When TiSi2O6 [C222] is calculated with DFT (PBEsol), the longest distance from Si to its first shell of neighbours is 1.628 Å.
We ran DFT (PBE) on ordered Ge0.5Si0.5O2 [Cmmm, orthorhombic] and found that its longest distance from Si to its first shell of neighbours is 1.820 Å.
We ran r2SCAN meta-GGA on ordered TiSi0.75Ge0.25 [P2/m, monoclinic] (biaxial ε∥ = +2%, (100) plane) and found that its longest distance from Si to its first shell of neighbours is 2.990 Å and its strain normal to the (100) plane is -2.323 %.
When Pd5IrGeSi2 [Amm2] is calculated with r2SCAN meta-GGA, the longest distance from Si to its first shell of neighbours is 2.941 Å.
We ran DFT (PBEsol) on MnP-type nickel monosilicide [Pnma, orthorhombic] (biaxial ε∥ = +0.8%, (001) plane) and found that its longest distance from Si to its first shell of neighbours is 2.681 Å and its strain normal to the (001) plane is -0.819 %.
We ran DFT (PBE) on ZrTaSiGe [Pmmm, orthorhombic] and found that its longest distance from Si to its first shell of neighbours is 2.710 Å.
We ran DFT (PBE) on CoNiSi4 [C2/m, monoclinic] (biaxial ε∥ = -1.5%, (010) plane) and found that its longest distance from Si to its first shell of neighbours is 2.707 Å and its strain normal to the (010) plane is 1.137 %.
When NbTi3Si4 [Pmmm, orthorhombic] (biaxial ε∥ = -2.4%, (001) plane) is calculated with DFT (PBEsol), the longest distance from Si to its first shell of neighbours is 2.887 Å and the strain normal to the (001) plane is 2.450 %.